Calculated properties

Ag2ZnP2O7 in P42/mnm | DFT-r2SCAN | conduction-band effective mass 0.46 m_0